## amorphous B2Hf2O7/GaP
dielectric-dependent PBE0 results
remark: a learned potential made the glass; this method failed its lab check
calculated band gap of the dielectric: 7.322 eV

## amorphous Si0.8Sc0.2O1.9/Si
dielectric-dependent PBE0 results
remark: a learned potential made the glass; this method failed its lab check
calculated band gap of the dielectric: 9.053 eV

## amorphous Dy0.7Zr0.3O1.41N0.16/InSb
dielectric-dependent PBE0 results
remark: a learned potential made the glass; this method failed its lab check; 4f levels left out
calculated band gap of the dielectric: 4.622 eV

## amorphous Sc0.8B0.2O1.5 on GaN
dielectric-dependent PBE0 results
remark: a learned potential made the glass
calculated band gap of the dielectric: 6.431 eV

## amorphous Ta0.7Pr0.3O2.2 on GaN
dielectric-dependent PBE0 results
remark: a learned potential made the glass; 4f levels left out
calculated band gap of the dielectric: 5.648 eV

## amorphous La0.7Mg0.3O1.35/4H-SiC
dielectric-dependent PBE0 results
remark: a learned potential made the glass
calculated band gap of the dielectric: 5.189 eV

## amorphous SiO0.44N1.04/Si3Ge
dielectric-dependent PBE0 results
remark: a learned potential made the glass; this method failed its lab check
calculated band gap of the dielectric: 5.788 eV

## amorphous Sc0.9Si0.1O1.55/GaN
dielectric-dependent PBE0 results
remark: a learned potential made the glass
calculated band gap of the dielectric: 6.165 eV

## amorphous Sm0.6Ti0.4O1.7/GaN
dielectric-dependent PBE0 results
remark: a learned potential made the glass; 4f levels left out
calculated band gap of the dielectric: 5.288 eV

## amorphous Er0.8Ba0.2O0.85N0.37/GaN
dielectric-dependent PBE0 results
remark: a learned potential made the glass; 4f levels left out
calculated band gap of the dielectric: 3.316 eV

## amorphous Ti0.9Sc0.1O1.95/4H-SiC
dielectric-dependent PBE0 results
remark: a learned potential made the glass
calculated band gap of the dielectric: 4.767 eV

## amorphous LaO1.29N0.14/InP
dielectric-dependent PBE0 results
remark: a learned potential made the glass; this method failed its lab check
calculated band gap of the dielectric: 3.918 eV

## amorphous Zr0.7Ti0.3O2 on GaP
dielectric-dependent PBE0 results
remark: a learned potential made the glass; this method failed its lab check
calculated band gap of the dielectric: 4.976 eV

## amorphous Y2O3 on SiGe3
dielectric-dependent PBE0 results
remark: a learned potential made the glass; this method failed its lab check
calculated band gap of the dielectric: 5.463 eV

## amorphous Sr0.8Ga0.2O1.1 on 4H-SiC
dielectric-dependent PBE0 results
remark: a learned potential made the glass
calculated band gap of the dielectric: 4.798 eV

## amorphous Si0.6Ti0.4O1.71N0.19/4H-SiC
dielectric-dependent PBE0 results
remark: a learned potential made the glass
calculated band gap of the dielectric: 6.007 eV

## amorphous Ta0.7Y0.3O2.2/Ge
dielectric-dependent PBE0 results
remark: a learned potential made the glass; this method failed its lab check
calculated band gap of the dielectric: 5.854 eV

## amorphous Ti0.8Al0.2O1.9/1L-MoSe2
dielectric-dependent PBE0 results
remark: a learned potential made the glass; this method failed its lab check
calculated band gap of the dielectric: 4.718 eV

## amorphous La0.6Al0.4O1.5 on 4H-SiC
dielectric-dependent PBE0 results
remark: a learned potential made the glass
calculated band gap of the dielectric: 5.968 eV

## amorphous Si0.8Al0.2O1.38N0.35 on 4H-SiC
dielectric-dependent PBE0 results
remark: a learned potential made the glass
calculated band gap of the dielectric: 7.481 eV

## amorphous Zr0.8Sr0.2O1.8 on monolayer MoS2
dielectric-dependent PBE0 results
remark: a learned potential made the glass; this method failed its lab check
calculated band gap of the dielectric: 5.827 eV

## amorphous B0.6Al0.4O0.91N0.39/4H-SiC
dielectric-dependent PBE0 results
remark: a learned potential made the glass
calculated band gap of the dielectric: 6.550 eV

## amorphous Hf0.9Si0.1O2/Ge7Sn
dielectric-dependent PBE0 results
remark: a learned potential made the glass; this method failed its lab check
calculated band gap of the dielectric: 6.480 eV

## amorphous Si0.9Zr0.1O2/GaAs
dielectric-dependent PBE0 results
remark: a learned potential made the glass; this method failed its lab check
calculated band gap of the dielectric: 9.391 eV

## amorphous Dy2Hf2O7/GaN
dielectric-dependent PBE0 results
remark: a learned potential made the glass; 4f levels left out
calculated band gap of the dielectric: 6.071 eV

## amorphous Ta0.8Mg0.2O1.6N0.4 on GaN
dielectric-dependent PBE0 results
remark: a learned potential made the glass
calculated band gap of the dielectric: 4.448 eV

## amorphous Y0.9Hf0.1O1.55 on SiGe3
dielectric-dependent PBE0 results
remark: a learned potential made the glass; this method failed its lab check
calculated band gap of the dielectric: 5.746 eV

## amorphous Ho2O3/Ge7Sn
dielectric-dependent PBE0 results
remark: a learned potential made the glass; this method failed its lab check; 4f levels left out
calculated band gap of the dielectric: 5.244 eV

## amorphous La0.9Tm0.1O1.5/AlGaAs2
dielectric-dependent PBE0 results
remark: a learned potential made the glass; this method failed its lab check; 4f levels left out
calculated band gap of the dielectric: 5.081 eV

## amorphous Zn0.7Ti0.3O1.3/GaN
dielectric-dependent PBE0 results
remark: a learned potential made the glass
calculated band gap of the dielectric: 4.428 eV

## amorphous La0.5Sc0.5O1.29N0.14/GaN
dielectric-dependent PBE0 results
remark: a learned potential made the glass
calculated band gap of the dielectric: 4.436 eV

## amorphous B0.6La0.4O0.91N0.39/1L-WSe2
dielectric-dependent PBE0 results
remark: a learned potential made the glass; this method failed its lab check
calculated band gap of the dielectric: 5.029 eV